[DFT (LDA)] Al2 Sc1 Zn1 [F4̄3m]: ΔE_f = -0.18 eV per atom
[PET-MAD-S 1.6 (machine-learned potential)] As3 Au1 Ba3 Pt2 [R32]: ΔE_f = -1.12 eV per atom